RbCdSb in P4/nmm, No. 129, (001) biaxial strain, ε = +2.4% / DFT-PBEsol / volume 34 Å³ per atom